Simulation summary

Q: What does r2SCAN ΔSCF give for a Cl substitutional on O next to a Zn substitutional on Ga in monoclinic Ga2O3 (charge 0, on the O site with 3 Ga at 1.84 to 1.94 Å and the Ga site with 4 O at 1.84 to 1.87 Å, atom: Cl with 2 Ga at 2.34 to 2.35 Å, 1 Zn at 2.35 Å and 5 O at 2.87 to 2.90 Å, part of the defect) (remark: such values missed their lab check, which had only other elements)?
A: The Cl 2p core-level shift with respect to Cl_O in the +1 charge state is -0.74 eV, the initial-state contribution to the Cl 2p core-level shift relative to substitutional Cl on the O site in charge state +1 is -0.74 eV and the final-state contribution to the Cl 2p core-level shift relative to Cl on the O site in charge state +1 is 0.00 eV.

Q: What does PBEsol ΔSCF on r2SCAN geometries give for a Cl substitutional on O next to a Sc substitutional on Zr in m-ZrO2 (charge 0, on the O site with 3 Zr at 2.05 to 2.16 Å, atom: Cl with 1 Sc at 2.39 Å, 4 Zr at 2.43 to 3.30 Å and 8 O at 2.67 to 3.00 Å, part of the defect) (remark: such values missed their lab check, which had only other elements)?
A: The Cl 2p core-level shift with respect to Cl_O in the +1 charge state is -0.33 eV.